Calculated properties

According to r2SCAN molecular dynamics, the recoil ejection of SiF from the surface of Si(111), with one H on each top Si atom, then modified (H replaced by F: 2.6 per nm²) (kick along the outward normal to the group SiF as a whole, which has 3 Si-Si bonds to the surface and whose Si lies 1.62 Å below the highest atom, 1.15 nm² cell at 0 K, one trajectory after a recoil of 7.678 eV) has a peak restoring force F_max on SiF of 4.92 eV/Å, an upward displacement of the SiF at maximum restoring force of 1.12 Å, an angle between the SiF velocity and the surface normal at the moment of escape of 1 degrees, a lateral KE of the ejected SiF as it comes clear of 0.00 eV, a kinetic energy of SiF in its center-of-mass frame as it clears the surface of 0.04 eV and a lattice kinetic energy as the departing SiF clears the slab of 1.09 eV.